First-principles data

VNi3 on AlP(110) | r²SCAN | areal energy density of the interface: 0.81 J/m2
β-Ga2O3(010)/Hf2Pd interface | r²SCAN | areal energy density of the interface: -1.44 J/m2
YAs on ZnTe(001) | r²SCAN | areal energy density of the interface: 0.26 J/m2
H-terminated diamond(110)/W2B interface | r²SCAN | areal energy density of the interface: 2.31 J/m2
SiGe(100)/ZrSi interface | r²SCAN | areal energy density of the interface: 1.66 J/m2
Nb3In on CdSe(0001) | r²SCAN | areal energy density of the interface: 0.14 J/m2
Rh2Si on β-Ga2O3(001) | r²SCAN | areal energy density of the interface: 1.43 J/m2
AlGaN2(000-1)/Zr5Si3 interface | r²SCAN | areal energy density of the interface: 0.60 J/m2
GdSi on BP(110) | r²SCAN | areal energy density of the interface: 0.88 J/m2
β-Ga2O3(001)/V2AlC interface | r²SCAN | areal energy density of the interface: 0.01 J/m2
Si(100)/CaSi interface, with segregated O | r²SCAN | areal energy density of the interface: -0.30 J/m2
GdSi on c-BN(110) | r²SCAN | areal energy density of the interface: 3.14 J/m2